[r2SCAN+rVV10] am-SiO₂ with a surface concentration of 4.1 Si-CH₃ moieties per nm², O atom (in a molecule with no bond to the surface; bonded to H and C; donating an H bond to O) of intact adsorbed CF3COOH, 0.69 nm⁻² coverage (remark: one small patch, and a learned potential made the glass): bond length O-H = 0.99 Å, bond length O-C = 1.32 Å, hydrogen-bond length from H to its acceptor (donated to O) = 1.75 Å, height above the adsorbate-free surface's top heavy atom = -0.8 Å